{"compound": "(101)-oriented alpha-cristobalite SiO2 with 4.9 Q3 Si-OH surface sites per nm²", "system": "band of the antisymmetric C-H stretch of CH2 bonded to C and N (2 modes per cell) at the reacting site after the step O-SiMe3* + SiH2(NEt2)2 → O-SiH2(NEt2)* + SiMe3(NEt2) (earlier: SiMe3(NMe2) binds at O-H and loses NMe2 as HNMe2), simulation cell of 1.6 nm²", "method": "rev-vdW-DF2", "remark": "the product may have lower forms", "average interatomic distance in the bonds that stretch [angstrom]": 1.103}